Calculated properties

With transition-state theory on rev-vdW-DF2//r2SCAN+rVV10, we obtain for RuO4 adsorbed on a full inhibitor layer of HCOOH (bound by HCOOH + OH* → CHO2* + H2O; 1.4 per nm²) on methylated a-SiO2 slab modeling SiOCH, bearing 2.8 Si-CH3 groups and 1.4 OH groups per nm² (1.45 nm² cell) (remark: not checked against measurements; one patch of a glass that a learned potential made; the slab may have a lower form; with estimated vibrations) an Arrhenius E_a for molecular desorption at 250 °C of 0.28 eV, a common logarithm of k_des in s⁻¹ for the molecularly adsorbed species leaving intact at 150 °C of 12.0 and a common logarithm of k_des in s⁻¹ for the molecularly adsorbed species leaving intact at 250 °C of 12.7. Calculations on MoCl5 adsorbed on a full inhibitor layer of 1,2-ethanedithiol (bound by ethanedithiol → C2H4* + 2 S* + H2; 2.0 per nm²), less one molecule per cell, on pristine W(110) (1.48 nm² cell) with transition-state theory on r2SCAN+rVV10 (remark: not checked against measurements; the inhibitors move aside, over an unknown barrier; with estimated vibrations) yield an Arrhenius E_a for molecular desorption at 400 °C of 5.43 eV, a log₁₀ of the Arrhenius prefactor for desorption of the intact molecule, in s⁻¹, at 400 °C of 18.7, a common logarithm of k_des in s⁻¹ for the molecularly adsorbed species leaving intact at 250 °C of -33.7, a common logarithm of k_des in s⁻¹ for the molecularly adsorbed species leaving intact at 400 °C of -22.0 and a common logarithm of k_des in s⁻¹ for the molecularly adsorbed species leaving intact at 550 °C of -14.6. With transition-state theory on r2SCAN+rVV10, we obtain for tricarbonyl(trimethylenemethane)ruthenium adsorbed on a full inhibitor layer of trimethoxy(propyl)silane (bound by Si(nPr)(OMe)3 → SiC6H15O3* + ½ H2; 1.9 per nm²), less one molecule per cell, on pristine Ru(0001) (1.57 nm² cell) (remark: not checked against measurements; with estimated vibrations) an Arrhenius E_a for molecular desorption at 250 °C of 1.11 eV, a log₁₀ of the Arrhenius prefactor for desorption of the intact molecule, in s⁻¹, at 250 °C of 18.2, a common logarithm of k_des in s⁻¹ for the molecularly adsorbed species leaving intact at 150 °C of 5.0, a common logarithm of k_des in s⁻¹ for the molecularly adsorbed species leaving intact at 250 °C of 7.5 and a common logarithm of k_des in s⁻¹ for the molecularly adsorbed species leaving intact at 350 °C of 9.2. With transition-state theory on optB88-vdW//r2SCAN+rVV10, we obtain for bis(ethylcyclopentadienyl)ruthenium adsorbed on a full inhibitor layer of acetic acid (bound by AcOH + NH2* → C2H3O2* + NH3; 4.3 per nm²), less one molecule per cell, on a-Si3N4 with 4.3 NH2/nm² and 4.3 NH/nm² (1.16 nm² cell) (remark: not checked against measurements; one patch of a glass that a learned potential made; the slab has a lower form; with estimated vibrations) an Arrhenius E_a for molecular desorption at 250 °C of 1.04 eV, a common logarithm of k_des in s⁻¹ for the molecularly adsorbed species leaving intact at 150 °C of 5.9, a common logarithm of k_des in s⁻¹ for the molecularly adsorbed species leaving intact at 250 °C of 8.2 and a common logarithm of k_des in s⁻¹ for the molecularly adsorbed species leaving intact at 350 °C of 9.8.